First-principles data

We ran r2SCAN with HSE06 band edges on Nb on Po's site in PoO2 in Fm-3m and found that its transition level above valence band (+1/0) is 2.58 eV and its transition level below conduction band (+1/0) is 0.00 eV.
We ran r2SCAN+SOC on Ba6Hf5S16 in I4/mmm (remark: The undoped crystal's own electrons and holes change the coefficient by 10 μV/K or more up to 10¹⁹ per cm³ at 900 K, and the second set's often at heavier doping and lower temperature too. Those values, of which some even have their sign reversed, hang on the gap, and on giving electrons and holes the same relaxation time. r2SCAN usually makes a gap too narrow. HSE06 gives these bands a gap of 1.32 eV) and found that its undoped Seebeck coefficient (c, 600 K) is 632 μV/K.
When the 197Au Mössbauer resonance in AuAgSr2Sb2 in P-6m2 is calculated with r2SCAN+rVV10, the quadrupole splitting (Au) is 4.03 mm/s, the field gradient Vzz (Au) is 38.0 ×10²¹ V/m² and the field gradient's asymmetry (Au) is 0.00.
When copper on the mercury site in stannite-type HgCu2SiTe4 is calculated with DD-RSH-CAM, the transition level below conduction band (0/-1) is 1.09 eV.
When a tetragonal zinc germanium phosphide (100)/cubic gallium phosphide (100) stack, fit 2 is calculated with r2SCAN+rVV10 (remark: not checked against measurements), the valence offset (film less substrate) is 0.14 eV.
When KGdW2O8 in C2/c is calculated with r2SCAN+SOC, the orbital moments (spins along [0.89 0 1], Gd) is 0.015 μB and the orbital moments (spins along b, Gd) is 0.013 μB.
We ran DFT-r2SCAN on Co2NbTi in P4/mmm and found that its Curie temperature is 424 K, its mean field temperature is 527 K, its Curie Weiss temperature is 527 K, its magnon bandwidth is 327 meV, its spin wave stiffness is 413 meV Å² and its exchange stiffness is 8.7 pJ/m.
We ran r2SCAN with HSE06 band edges on interstitial barium in ReBa2LiN4 in P2_1/m (at the chemical potential limit most favorable to the defect) (remark: further charges may be stable) and found that its formation energy with Fermi level at valence band top (charge +2) is -1.89 eV, its formation energy with Fermi level at valence band top (charge +1) is 0.73 eV and its formation energy with Fermi level at valence band top (charge 0) is 3.50 eV.
We ran DFT-r2SCAN on Zn4Sr3Ba2 in P2_1/c and found that its spin polarisation of current is -8 %.
When barium-site potassium in ZnBaP2O7 in P-1 (at the chemical potential limit most favorable to the defect) is calculated with r2SCAN with HSE06 band edges (remark: further charges may be stable), the formation energy with Fermi level in mid gap is -0.45 eV.
We ran DFT-r2SCAN on a neutral vacancy on the sulfur sublattice in β-NaHSO4 (S-rich regime) and found that its unrelaxed formation energy is 14.35 eV and its change of net moment is 2 μB.
We ran r2SCAN+SOC on NaBa3Ir2O9 in P63/mmc and found that its orbital moments (spins along c, Ir) is -0.011 μB and its orbital moments (spins along a, Ir) is 0.073 μB.
When interstitial oxygen in thortveitite-type In2Si2O7 (at the chemical potential limit most favorable to the defect) is calculated with r2SCAN with HSE06 band edges, the formation energy with Fermi level at valence band top (charge +2) is 0.21 eV.
When CrS2 in P-3m1 is calculated with r2SCAN+SOC, the magnetic anisotropy constant is -0.032 MJ/m³ and the magnetic anisotropy energy is -0.010 meV per magnetic atom.
When SnHgSrS4 in Ama2 is calculated with r2SCAN+rVV10, the field gradient Vzz (Hg) is -29.0 ×10²¹ V/m² and the field gradient's asymmetry (Hg) is 0.71.
We ran DFT-r2SCAN on Ag2SeS3 in Cc and found that its rms displacement along one axis at 298 K (Ag) is 0.192 Å, its rms displacement along one axis at 298 K (Se) is 0.126 Å and its rms displacement along one axis at 298 K (S) is 0.140 Å.
When NaPdH2F8 in P-1 is calculated with r2SCAN+rVV10 shifted to the HSE06 gap, the refractive index at 589 nm is 0.87.
We ran r2SCAN+SOC on Pd9CrSc2 in P4/mmm and found that its orbital moments (spins along c, Cr) is 0.004 μB and its orbital moments (spins along a, Cr) is -0.006 μB.
We ran r2SCAN with HSE06 band edges on Zr vacancy in Pb4Zr3TiO12 in P1 (site 1a at 0.14 0.69 0.37) and found that its unpaired electrons (charge +2) is 0.00.
We ran DFT-r2SCAN on the 197Au Mössbauer resonance in Ga3Au2RhMg3 in P-62m and found that its quadrupole splitting (Au) is 2.20 mm/s, its field gradient Vzz (Au) is 20.7 ×10²¹ V/m² and its field gradient's asymmetry (Au) is 0.00.
When YGdO2Te in I4mm is calculated with r2SCAN+SOC, the magnetic anisotropy constant is 0.0037 MJ/m³ and the magnetic anisotropy energy is 0.0022 meV per magnetic atom.
We ran r2SCAN with HSE06 band edges on titanium-site niobium in TiHfO4 in P2/c (at the chemical potential limit most favorable to the defect) (remark: further charges may be stable) and found that its formation energy with Fermi level at valence band top (charge +1) is -3.28 eV and its formation energy with Fermi level at valence band top (charge 0) is 0.78 eV.
We ran r2SCAN+SOC on Mn5NbTi4 in P4/mmm and found that its magnetic anisotropy constant is -0.22 MJ/m³ and its magnetic anisotropy energy is -0.064 meV per magnetic atom.
We ran r2SCAN with HSE06 band edges on vanadium on the yttrium site in wakefieldite (VYO4) and found that its emission width at 300 K (electron capture at charge +1) is 0.61 eV.
We ran DFT-HSE06 on TaCaBa2O6 in C2/m and found that its sizes of the largest moments within atomic spheres (O) is 0.23 μB.
We ran DFT-r2SCAN on NiFeB2O6 in R-3 and found that its spin wave stiffness is 54 meV Å² and its exchange stiffness is 1.5 pJ/m.
We ran DFT-r2SCAN on the 197Au Mössbauer resonance in InAu in Cmcm and found that its quadrupole splitting (Au) is 1.56 mm/s, its field gradient Vzz (Au) is 14.7 ×10²¹ V/m² and its field gradient's asymmetry (Au) is 0.04.
We ran DFT-r2SCAN on VCr4KSe8 in P-1 and found that its net moment is 1.00 μB/atom.
We ran r2SCAN with HSE06 band edges on tantalum-site tungsten in alpha-TaBiO4 (remark: further charges may be stable) and found that its zero phonon line (hole capture at charge 0) is 3.69 eV, its relaxation energy (hole capture at charge 0) is 0.85 eV, its mean phonon energy (hole capture at charge 0) is 81 meV, its lower bound on the Huang Rhys factor (hole capture at charge 0) is 10.4, its classical barrier to nonradiative capture (hole capture at charge 0) is 2.39 eV and its emission peak if radiative (hole capture at charge 0) is 2.85 eV.
When Mn3ScGe2 in P6_3/mmc is calculated with r2SCAN+SOC, the orbital moments (spins along c, Sc) is -0.006 μB.
When CoTi5As2 in I4/mcm is calculated with r2SCAN+SOC, the orbital moments (spins along c, Co) is 0.031 μB.
We ran r2SCAN+rVV10 on the 197Au Mössbauer resonance in AuICl2 in Pnma and found that its quadrupole splitting (Au) is -1.98 mm/s, its field gradient Vzz (Au) is -18.3 ×10²¹ V/m² and its field gradient's asymmetry (Au) is 0.38.